Computed values

gaseous MnCp(CO)(PH3)⁻, doublet, anion of: carbonyl(cyclopentadienyl)(phosphine)manganese; r2SCAN-D4//ωB97X-D3(BJ) (remark: the quartet is spin-contaminated, so the true gap may differ much); quartet-state electronic energy with respect to the doublet state: 0.70 eV